{"compound": "Sc₄SnC₂Se", "space_group": "P6̄m2, hexagonal", "method": "DFT (LDA)", "V/N [Å³/atom]": 17}
{"compound": "MgCo2Pd9", "space_group": "I4/mmm", "method": "EAM (force field)", "V/N [Å³/atom]": 15}
{"compound": "Ti₃FeRh₂", "space_group": "P4/mmm, tetragonal", "method": "DFT (PBEsol)", "V/N [Å³/atom]": 14}
{"compound": "FeAgCu₂", "space_group": "I4̄m2, tetragonal", "method": "MACE-MPA-0 (machine-learned potential)", "V/N [Å³/atom]": 14}